Computed values

| formula | space group | functional | E_form [eV per atom] |
|---|---|---|---|
| InZnZr2 | Cmmm | MS0 | -0.4 |